DFT results

Formula & Space group & Case & Theory & V$_{avg}$ for complete Na removal [V] \\
\hline
NaLaNiRuO$_6$ & R3, No. 146 & element: Na & r²SCAN+U & 4.25 \\